Computed values

| Compound | Symmetry | Functional | Result |
|---|---|---|---|
| GaMn5V4 | No. 123 | r2SCAN meta-GGA | 4p orbital population per Ga atom (occupied states) 2.7; occupied Ga 4p band centre relative to EF -3.81 eV |
| Ni2GaO5B ludwigite | - | r²SCAN+U | 2p orbital population per B atom (occupied states) 1.0; mean energy of the filled boron 2p states measured from the valence band edge -5.66 eV; 2p orbital population per O atom (occupied states) 5.1; mean energy of the filled oxygen 2p states measured from the valence band edge -3.71 eV |
| La5RhS4 | I4/mmm | r²SCAN+rVV10 | 5d orbital population per La atom (occupied states) 2.0; 4f orbital population per La atom (occupied states) 0.2; occupied La 4f band centre relative to EF -2.47 eV; 4d orbital population per Rh atom (occupied states) 8.4; occupied Rh 4d band centre relative to EF -2.53 eV; 3p orbital population per S atom (occupied states) 4.5 |
| CuV2O10P2 | No. 14 | r²SCAN+U | 3d orbital population per Cu atom (occupied states) 9.2; mean energy of the filled copper 3d states measured from the valence band edge -2.77 eV; 3d orbital population per V atom (occupied states) 3.0; mean energy of the filled vanadium 3d states measured from the valence band edge -3.62 eV; 3p orbital population per P atom (occupied states) 1.0; mean energy of the filled phosphorus 3p states measured from the valence band edge -6.49 eV |
| Pd2BaGe2 | No. 129 | r2SCAN meta-GGA | 4p orbital population per Ge atom (occupied states) 3.0; occupied Ge 4p band centre relative to EF -2.77 eV |
| SnHg3H4 | No. 2 | r2SCAN meta-GGA | 1s orbital population per H atom (occupied states) 1.0; occupied H 1s band centre relative to EF -7.53 eV |
| Mn3Ni | Pmmn | r2SCAN meta-GGA | 3d orbital population per Mn atom (occupied states) 5.6; occupied Mn 3d band centre relative to EF -3.30 eV; 3d orbital population per Ni atom (occupied states) 8.9; occupied Ni 3d band centre relative to EF -2.14 eV |
| DyCuIn | P-62m | r2SCAN meta-GGA | 5d orbital population per Dy atom (occupied states) 2.2; occupied Dy 5d band centre relative to EF -2.16 eV; 3d orbital population per Cu atom (occupied states) 9.7; occupied Cu 3d band centre relative to EF -3.33 eV; 5s orbital population per In atom (occupied states) 1.2; occupied In 5s band centre relative to EF -5.92 eV |